Simulation summary

We ran HSE06 on r²SCAN geometries on a metal with a share of the trapped electrons at an O vacancy holding one H (charge -1; with two electrons trapped on metals) in amorphous ternary oxide containing gallium and zinc in a mole ratio of 1 to 5 (remark: such values missed their lab check; a learned potential made the glass; some sites may ionize in a larger cell; some sites aren't minima in HSE06; most sites are probably less stable than at charge +1) and found that its arithmetic mean of the unsigned ⁶⁷Zn quadrupole couplings C_Q (eQV_zz/h) at 31 such zinc sites is 24.3 MHz, its lowest absolute value of C_Q(⁶⁷Zn) across 31 Zn-occupied sites is 10.1 MHz, its maximum absolute nuclear quadrupole coupling constant C_Q of zinc-67 among 31 sites where that atom is zinc is 53.2 MHz, its 1σ spread in the magnitude of C_Q(⁶⁷Zn) across 31 Zn sites is 11.1 MHz, its average absolute quadrupolar coupling constant C_Q of Zn-67, 3 sites bonded to 2 O is 43.2 MHz and its ⁶⁷Zn quadrupole coupling constant magnitude C_Q averaged over the 6 sites where the ⁶⁷Zn bonds to 2 O and 1 H is 28.5 MHz.

We ran r2SCAN on the metal atom (of those within 4 Å) whose 1s level changes most at an O vacancy (charge +2) in amorphous ternary oxide containing indium and zinc in a mole ratio of 1 to 3 (remark: such values missed their lab check; a learned potential made the glass; some sites include a lasting rearrangement of the glass) and found that its arithmetic mean of the unsigned ⁶⁷Zn quadrupole couplings C_Q (eQV_zz/h) at 31 such zinc sites is 41.5 MHz, its lowest absolute value of C_Q(⁶⁷Zn) across 31 Zn-occupied sites is 14.5 MHz, its maximum absolute nuclear quadrupole coupling constant C_Q of zinc-67 among 31 sites where that atom is zinc is 63.2 MHz, its 1σ spread in the magnitude of C_Q(⁶⁷Zn) across 31 Zn sites is 15.8 MHz, its average absolute quadrupolar coupling constant C_Q of Zn-67, 18 sites bonded to 3 O is 53.9 MHz and its average absolute quadrupolar coupling constant C_Q of Zn-67, 13 sites bonded to 4 O is 24.2 MHz.